First-principles data

At the GGA-PBEsol level, a (0001) slab of Ti3W4 (roughly 13 Å in thickness, a {111} face of the cubic parent, outermost tungsten substituted with tantalum) shows a mean nearest-neighbour (NN) spacing of 2.660 angstrom, a geometric thickness (center to center of the outermost atoms) of 11.55 angstrom and a substituent–host nearest-neighbor distance in the film of 2.600 angstrom.

At the GGA-PBEsol level, the (010) surface of CoNiAl3 (space group Imm2) (7.3 Å film) shows a mean nearest-neighbour (NN) spacing of 2.406 angstrom, a slab thickness between the outermost nuclei of 5.673 angstrom and a minimum interatomic distance of 2.357 angstrom.